First-principles data

## CoCuS2 (space group No. 166), (11-20) surface, 11.6 Å thick layer
HISS results
remark: doubtful: it includes the strain energy of another functional's geometry
surface energy: 0.96 J/m2

## MgBa2As2 (space group No. 36), (100) surface, 9.1 Å thick layer
HSE06 results
surface energy: 0.77 J/m2

## rock-salt CrN (space group Fm-3m), (001) surface, 18.2 Å film
r²SCAN results
remark: not the ground state; doubtful
surface energy: 1.54 J/m2

## TiWHf2C4 (space group No. 160), (11-20) surface, 6.3 Å thick layer
PET-OMat-S (machine-learned potential) results
surface energy: 2.98 J/m2